Computed values

Rh(111) (clean surface), surface Rh atom (bonded to H and 9 Rh, and to C of the adsorbate; level with the adsorbate-free surface's top heavy atom) beside intact adsorbed Ta(NMe2)5, coverage 1.01 per nm² by RPBE ΔSCF on r2SCAN+rVV10 geometries (remark: its lab check passed, but had no case like this; at best metastable, as a reacted form is lower) → core-level Rh 3d5/2 binding energy (from the Fermi level, calibrated to one measured line) 306.90 eV, core-level Rh 3d5/2 binding-energy shift (relative to the substrate's own line) -0.32 eV